## zinc(II) bromide (ZnBr2) (#164)
LDA results
remark: without LO-TO splitting
ω_max(Γ): 200 cm-1